{"compound": "β-Si3N4", "space_group": "P63/m", "system": "interstitial Fe, charge +2, spin 2, about Ci symmetry, nucleus: Si with 4 N at 1.72 to 1.78 Å, 3.47 Å from the atom with the most spin, mean of 2 alike, the 3rd highest in isotropic coupling's size of 3 such", "method": "PBEsol on HSE06 geometries", "net spin on the atom (in its Voronoi cell) [electrons]": 0.003}
{"compound": "bare Ru(0001)", "system": "reaction HfCl4 → HfCl3* + Cl* at a full inhibitor layer of benzotriazole (bound by benzotriazole → C6H5N3*; 1.9 per nm²), less one molecule per cell,, 1.57 nm² cell, gas at 10 Pa", "method": "transition-state theory on rev-vdW-DF2//r²SCAN+rVV10", "remark": "not checked against measurements; the product can fall back, so it assumes a further step that takes 1 s; with estimated vibrations", "log10 of the net rate per site in s⁻¹, ignoring competing reactions (150 °C)": -0.2, "log10 of the net rate per site in s⁻¹, ignoring competing reactions (250 °C)": 0.0, "log10 of the net rate per site in s⁻¹, ignoring competing reactions (350 °C)": 0.1}
{"compound": "hydroxylated α-cristobalite SiO2(101) (4.9 OH/nm², single silanols)", "system": "etch step (*O)3ZrF + HF(g) → (*O)2ZrF2···*OH (HF adding across the Zr-O back bond; Zr in place of the reacting Si atom), 1.63 nm² surface cell", "method": "r²SCAN+rVV10", "remark": "this method missed its lab check on barriers; a lower adsorbed state, with the proton already passed, may exist; a lower path may exist", "activation barrier (from the adsorbed state) [eV]": 0.38}
{"compound": "gas-phase dissociative ionization e⁻ + Ir(MeCp)(C2H4)2 → Ir(MeCp)(C2H4) + C2H4⁺ + 2 e⁻", "method": "PBE0-D3(BJ)//ωB97X-D3(BJ)", "remark": "not checked against measurements", "thermochemical threshold energy at 0 K [eV]": 12.38}
{"compound": "the gas-phase dissociative ionization e⁻ + AlH3(NHMe2) → AlH3 + HNMe2⁺ + 2 e⁻", "method": "ωB97M-V//ωB97X-D3(BJ)", "remark": "not checked against measurements", "thermochemical threshold energy at 0 K [eV]": 9.53}
{"compound": "InGaZnO4 (amorphous)", "system": "In atom (with a share of the trapped electrons; neighbours O at 2.18, 2.19, 2.33, 2.35 and 2.49 Å; nearest metal In at 2.94 Å; 5.32 Å from the defect) at interstitial H (charge -1; as a hydroxyl; nearest metals Zn at 2.3 Å, Ga at 2.4 Å, Zn at 2.6 Å, Ga at 2.7 Å and Zn at 2.7 Å)", "method": "HSE06 ΔSCF on r²SCAN geometries", "remark": "not checked against measurements; a learned potential made the glass; the structure isn't a minimum in HSE06; it may ionize in a larger cell; metals trap two of the electrons, and in HSE06 such forms are almost never as stable as charge +1; includes a lasting rearrangement of the glass; without the cell's charged background, about 0.2 eV higher per unit of positive charge", "core-level In 3d binding-energy shift (relative to its element's mean in the defect-free film) [eV]": -0.62}
{"compound": "(10-14)-oriented NiCl2 surface", "system": "ligand transfer Cl* + Si(CH3)3(NMe2) → NMe2* + SiCl(CH3)3, which hands NMe2 to a top Ni atom (originally bonded to 5 Cl), 1.44 nm² surface cell", "method": "r²SCAN+rVV10", "remark": "this method missed its lab check on barriers; its electronic state is in doubt", "activation barrier (from the adsorbed state) [eV]": 2.00, "transition-state energy (relative to the separated reactants) [eV]": 0.80, "reverse barrier (from the adsorbed products) [eV]": 0.32}
{"compound": "reaction Rh(acac)(cod)(g) + 11 (CH3)2NNH2(g) → Rh(s) + 11 CH3NCH2(g) + 11 HCN(g) + 2 CO(g) + 41/2 H2(g)", "system": "acac: acetylacetonate, cod: 1,5-cyclooctadiene", "method": "ωB97M(2) with measured sublimation enthalpies", "remark": "the same calculation in ωB97M-V missed its lab check", "reaction enthalpy at 298 K [eV]": 16.76}
{"compound": "reaction Ti(CH3CH(CH2)O)(CH3CH(CH3)O)* → Ti(CH3CH(CH3)O)* + CH3CH(CH2)O* on Si/Ti-terminated C54-TiSi2(131) (axes a < b < c)", "method": "RPBE//rev-vdW-DF2", "remark": "the barrier may be too low, as DFT didn't follow the whole path", "activation barrier from the adsorbed reactant [eV]": 1.64}
{"compound": "amorphous oxide of In and Zn in the atomic ratio 1:3", "system": "O atom (neighbours Zn at 1.95 Å (which has 3 O), Zn at 1.98 Å (4 O), In at 2.09 Å (5 O), In at 2.13 Å (6 O); 2.78 Å from the defect) at an O vacancy (charge 0; the missing O was bonded to 2 In and 2 Zn; nearest metals Zn at 1.6 Å, In at 2.0 Å, Zn at 2.2 Å, In at 2.6 Å and Zn at 2.7 Å)", "method": "r²SCAN with a full core hole", "remark": "such values missed their lab check; a learned potential made the glass; it may ionize in a larger cell", "shift of the onset of the O K-edge absorption (relative to the same atom without the defect) [eV]": -0.46, "shift of the centroid of the O K-edge absorption (relative to the same atom without the defect) [eV]": -0.02}
{"compound": "monoclinic (P21/c) Hf0.5Zr0.5O2 with Ta on 3.12% of the cation sites and N on 1.56% of the anion sites", "system": "stress-free, one quasi-random Zr16Hf15TaO63N cell", "method": "r2SCAN", "remark": "not checked against measurements", "energy relative to the polar Pca21 phase [meV per formula unit]": -58.4}
{"compound": "adlayer of MoCp on Mo(321)", "system": "surface cell area 1.67 nm²", "method": "RPBE//rev-vdW-DF2", "remark": "not checked against measurements", "mean formation energy per adsorbate (0.6 per nm², against Mo(s), CH4(g) and H2(g)) [eV]": 5.15, "mean formation energy per adsorbate (1.2 per nm², against Mo(s), CH4(g) and H2(g)) [eV]": 5.20, "mean formation energy per adsorbate (1.8 per nm², against Mo(s), CH4(g) and H2(g)) [eV]": 5.21, "mean formation energy per adsorbate (2.4 per nm², against Mo(s), CH4(g) and H2(g)) [eV]": 5.27, "mean formation energy per adsorbate (3.6 per nm², against Mo(s), CH4(g) and H2(g)) [eV]": 5.94, "mean formation energy per adsorbate (4.2 per nm², against Mo(s), CH4(g) and H2(g)) [eV]": 6.20}
{"compound": "AlHCl* → AlCl* + H* on W(110)", "method": "RPBE//rev-vdW-DF2", "remark": "no saddle, as the path falls straight to the products", "energy of the proposed path's top above the adsorbed reactant [eV]": 0.06}
{"compound": "amorphous 2:1:1 indium-gallium-zinc oxide", "system": "Zn atom (bonded to 4 O; 3.52 Å from the defect) at an O vacancy holding two H (charge +2; as one H on metal and a hydroxyl; the missing O was bonded to 1 In, 1 Ga and 2 Zn; nearest metals In at 1.8 Å, Zn at 2.0 Å, Zn at 2.2 Å, Ga at 2.4 Å and Zn at 3.6 Å)", "method": "r2SCAN", "remark": "not checked against measurements; a learned potential made the glass; without the cell's charged background, about 0.2 eV higher per unit of positive charge; with the core hole its sign may differ", "initial-state Zn 1s binding-energy shift (relative to its element's mean in the defect-free film) [eV]": -0.09, "initial-state Zn 1s binding-energy shift (relative to the same atom without the defect) [eV]": -0.10}
{"compound": "gas-phase dissociative ionization e⁻ + Ru(C2Me2)(CO)3 → Ru(C2Me2)(CO)2 + CO⁺ + 2 e⁻", "system": "C2Me2: 2-butyne", "method": "PBE0-D3(BJ)//ωB97X-D3(BJ)", "remark": "not checked against measurements", "thermochemical threshold energy at 0 K [eV]": 15.58}
{"compound": "alpha-Ga2O3", "space_group": "R-3c", "system": "W on Ga's site", "method": "HSE06", "distance from the W atom to its nearest neighbour, O (charge +3) [Å]": 1.82, "displacement of the W atom from the lattice site (charge +3) [Å]": 0.06, "distance from the W atom to its nearest neighbour, O (charge +2) [Å]": 1.82, "displacement of the W atom from the lattice site (charge +2) [Å]": 0.07, "distance from the W atom to its nearest neighbour, O (charge +1) [Å]": 1.97, "displacement of the W atom from the lattice site (charge +1) [Å]": 0.07}
{"compound": "wurtzite ZnO", "space_group": "P63mc", "system": "ruthenium substitutional on zinc, charge +3, spin 1/2, about Cs symmetry, nucleus: Ru with 5 O at 1.77 to 2.08 Å, part of the defect and with the most spin", "method": "PBEsol on HSE06 geometries", "remark": "transition-metal guests' couplings missed their lab check; the orbital term is left out, and may be large", "isotropic ¹⁰¹Ru hyperfine coupling a [MHz]": 42.8, "axial ¹⁰¹Ru hyperfine coupling b (A∥ = a + 2b) [MHz]": 29.2}
{"compound": "F atom transfer from adsorbed AlH2F to the Al-terminated RuAl(100) surface, leaving AlH2*", "method": "RPBE//rev-vdW-DF2", "remark": "this method puts whole depositions too far uphill", "reaction energy (each species adsorbed separately) [eV]": 0.16}
{"compound": "the aqueous cleavage of the Si-N bond of Si(OH)3-NHSi(OH)3 (a cluster model of silicon nitride) by F⁻", "system": "3 further explicit waters, etchant at 1 mol/L, associative path", "method": "ωB97M-V/SMD//B3LYP-D4", "remark": "this method missed its lab check; ωB97M-V's Si-N barriers are far below those from measured etch rates", "gas-phase electronic part of the Gibbs energy barrier at 25 °C [kJ/mol]": -149.6, "continuum solvation part of the Gibbs energy barrier at 25 °C [kJ/mol]": 118.1, "zero-point part of the Gibbs energy barrier at 25 °C [kJ/mol]": 13.5, "thermal enthalpy part of the Gibbs energy barrier at 25 °C [kJ/mol]": -11.1, "entropic (-TΔS) part of the Gibbs energy barrier at 25 °C [kJ/mol]": 81.2}
{"compound": "isolated neutral Kr–In atom pair", "system": "lowest state found, head-on (180° c.m. scattering), c.m. energies", "method": "scalar-relativistic CCSD(T)", "remark": "not checked against measurements", "distance of closest approach (at 1000 eV) [Å]": 0.677, "distance of closest approach (at 3000 eV) [Å]": 0.4761}
{"compound": "4H-SiC", "system": "complex of carbon on the silicon site and hydrogen at an interstitial site, polytype 4H, total charge Q = +1, local symmetry Cs", "method": "r2SCAN", "bond length H-C (the shortest at the defect, 96-site cell, one k-point) [Å]": 1.091, "mean distance from C to 3 C neighbours (for the defect's C, 96-site cell, one k-point) [Å]": 1.539, "net spin moment [μB]": 0}
{"compound": "gas-phase electron-impact dissociative ionization MoCl2Br3 + e⁻ → Cl⁺ + MoClBr3 + 2e⁻", "method": "r²SCAN-D4//ωB97X-D3(BJ)", "remark": "not checked against measurements", "thermochemical threshold energy at 0 K [eV]": 15.04}
{"compound": "Ta2N", "space_group": "P-31m", "system": "Sn solute, chemical potentials bounded by the elemental phases or spontaneous vacancy formation, competing compounds not considered", "method": "PBEsol on r²SCAN geometries", "remark": "the same calculation in r2SCAN missed its lab check; this route is in doubt", "equilibrium activation energy of diffusion by Ta vacancies, from its most stable site (Ta-rich) [eV]": 6.16, "equilibrium activation energy of diffusion by Ta vacancies, from its most stable site (N-rich) [eV]": 4.57}
{"compound": "aqueous cleavage of the Si-Si bond of SiH(OH)-SiH2 in the ring SiH(OH)(SiH2)4 (a cluster model of amorphous silicon) by F⁻", "system": "3 extra explicit H2O, [etchant] = 1 M, associative pathway", "method": "ωB97M-V/SMD//B3LYP-D4", "remark": "this method missed its lab check", "electronic energy of the reactant complex relative to the separated reactants [kJ/mol]": -54.8, "electronic energy of the first transition state relative to the separated reactants (Si-F forms) [kJ/mol]": -43.8, "electronic energy of the first intermediate relative to the separated reactants (adduct) [kJ/mol]": -47.7, "electronic energy of the second transition state relative to the separated reactants (Si-Si breaks) [kJ/mol]": -34.9, "electronic energy of the second intermediate relative to the separated reactants (with the bond broken and a new group on the center) [kJ/mol]": -43.1, "electronic energy of the third transition state relative to the separated reactants (H transfer) [kJ/mol]": -22.5}